Calculated properties

YAuCuSi$_{2}$ (I$\bar{4}$m2) | PET-OMAD-S (machine-learned potential) | formation energy -0.67 eV per atom